First-principles data

Compound & System & Functional & Remark & Result \\
\hline
amorphous Al$_2$O$_3$ bearing 7.2 fluorine atoms per square nanometer & surface Al atom (bonded to F and 4 O, and to O of the adsorbate; 1.7 Å below the adsorbate-free surface's top heavy atom) beside intact adsorbed H2O, 0.90 nm⁻² coverage & PBEsol ΔSCF on r2SCAN+rVV10 geometries & its lab check passed, but had no case like this; one small patch, and a learned potential made the glass; the surface is metastable, as it has a lower form; its calibration, in a metal, may not carry over; a bond of the surface opens & Al 2p3/2 binding energy (referenced to the vacuum level of the adsorbate-free surface, calibrated to one measured line) 81.61 eV \\
bare β-Si3N4(0001) & Al atom (bonded to 3 Cl, and to N of the surface) of intact adsorbed AlCl3, coverage 0.67 per nm² & HSE06 ΔSCF on r2SCAN+rVV10 geometries & its lab check passed, but had no case like this; the surface is metastable, as it has a lower form; its calibration, in a metal, may not carry over; at best metastable, as a reacted form is lower & Al 2p3/2 binding energy (referenced to the vacuum level of the adsorbate-free surface, calibrated to one measured line) 81.29 eV \\
clean RuAl(110) surface & surface Al atom (bonded to 6 Ru and 2 Al, and to F of the adsorbate; level with the adsorbate-free surface's top heavy atom; one of 2 alike) beside reacted NF3 (split into N (on Al and Ru) and 3 × F (on Al and Ru)), 1.00 nm⁻² coverage & RPBE ΔSCF on r2SCAN+rVV10 geometries & its lab check passed, but had no case like this; its calibration, in a metal, may not carry over; other products may be lower & Fermi-referenced Al 2p3/2 XPS binding energy calibrated to a single measured peak 72.33 eV \\
clean AlN(10-10) surface & surface Al atom (bonded to 3 N, and to O of the adsorbate; 0.1 Å above the adsorbate-free surface's top heavy atom) beside reacted H2O (split into OH (on Al) and H (on N)), 1.08 nm⁻² coverage & HSE06 ΔSCF on r2SCAN+rVV10 geometries & its lab check passed, but had no case like this; its calibration, in a metal, may not carry over; other products may be lower & Al 2p3/2 binding energy (referenced to the vacuum level of the adsorbate-free surface, calibrated to one measured line) 77.72 eV \\
clean NiAl(110) surface & surface Al atom (bonded to 6 Ni and 3 Al, and to Cl of the adsorbate; 0.2 Å above the adsorbate-free surface's top heavy atom; one of 4 alike) beside reacted SnCl4 (split into Cl3Sn (on Al and Ni) and Cl (on Al and Ni)), 1.08 nm⁻² coverage & r2SCAN ΔSCF on r2SCAN+rVV10 geometries & its lab check passed, but had no case like this; its calibration, in a metal, may not carry over; other products may be lower & Fermi-referenced Al 2p3/2 XPS binding energy calibrated to a single measured peak 72.80 eV \\
α-cristobalite SiO$_2$(101) slab with single (Q3) silanols at a coverage of 4.9 nm⁻² & Al atom (in AlCl2; bonded to 2 Cl, and to 2 O of the surface) of the adsorbed product of the step O-H* + AlCl3 → O-AlCl2* + HCl, 0.61 nm⁻² coverage & r2SCAN ΔSCF on r2SCAN+rVV10 geometries & its lab check passed, but had no case like this; its calibration, in a metal, may not carry over; the product may have lower forms & Al 2p3/2 binding energy (referenced to the vacuum level of the adsorbate-free surface, calibrated to one measured line) 81.02 eV \\
clean (010) face of orthorhombic NiSi (Pnma, shortest axis b) & Al atom (bonded to 3 C, and to 2 Ni of the surface) of intact adsorbed AlMe3, 0.89 nm⁻² coverage & PBEsol ΔSCF on r2SCAN+rVV10 geometries & its lab check passed, but had no case like this; the thin slab distorts; the surface is metastable, as it has a lower form; its calibration, in a metal, may not carry over; at best metastable, as a reacted form is lower & Fermi-referenced Al 2p3/2 XPS binding energy calibrated to a single measured peak 72.86 eV \\
clean Al(111) & surface Al atom (bonded to 6 Al, and to Cl of the adsorbate; 0.4 Å above the adsorbate-free surface's top heavy atom) beside reacted HCl (split into Cl (on Al) and H (on Al)), 0.91 nm⁻² coverage & RPBE ΔSCF on r2SCAN+rVV10 geometries & its lab check passed, but had no case like this; other products may be lower & Fermi-referenced Al 2p3/2 XPS binding energy calibrated to a single measured peak 73.01 eV; aluminum 2p3/2 core-electron binding energy shift (ΔCEBE) from the same level in the substrate 0.36 eV \\
bare TiN(100) & Al atom (bonded to 3 C, and to N of the surface) of intact adsorbed AlEt3, coverage 0.86 per nm² & r2SCAN ΔSCF on r2SCAN+rVV10 geometries & its lab check passed, but had no case like this; its calibration, in a metal, may not carry over; the hole is probably overscreened in this small cell & Fermi-referenced Al 2p3/2 XPS binding energy calibrated to a single measured peak 73.43 eV \\
OH-terminated amorphous HfO$_2$ (6.7 OH nm⁻²) & Al atom (bonded to 2 C and Cl, and to O of the surface) of intact adsorbed AlMe2Cl, 0.84 nm⁻² coverage & PBEsol ΔSCF on r2SCAN+rVV10 geometries & its lab check passed, but had no case like this; one small patch, and a learned potential made the glass; its calibration, in a metal, may not carry over & Al 2p3/2 binding energy (referenced to the vacuum level of the adsorbate-free surface, calibrated to one measured line) 77.34 eV \\